Simulation summary

CoAl2 in Fm-3m
functional: SevenNet-l3i5 (machine-learned potential)
bulk modulus: 104 GPa

Cu2GaAlSeS3 in P1
functional: PET-OMat-S (machine-learned potential)
bulk modulus: 74 GPa

Cs2KRbAg2Sb2 in Pm
functional: GGA-PBEsol
bulk modulus: 17 GPa

Pb3HgSTe3 in Amm2
functional: GGA-PBEsol
bulk modulus: 33 GPa

La2W4SiGe3C2 in I4mm
functional: PET-OMAD-S (machine-learned potential)
bulk modulus: 156 GPa

Ti8In in I4/mmm
functional: PET-OMat-S (machine-learned potential)
bulk modulus: 99 GPa

Ga2Al2P3Bi in P3m1
functional: GGA-PBEsol
bulk modulus: 69 GPa

lanthanum(III) telluride (La2Te3) in R-3c
functional: GGA-PBEsol
bulk modulus: 41 GPa

Ti4TaC4 in I4/m
functional: MACE-MPA-0 (machine-learned potential)
bulk modulus: 251 GPa

BaIr2Cd in R-3m
functional: HSE
bulk modulus: 86 GPa

In2Al5As4Sb3 in R3m
functional: MACE-MPA-0 (machine-learned potential)
bulk modulus: 54 GPa

Zn3HgS3Te in Pmm2
functional: GGA-PBEsol
bulk modulus: 66 GPa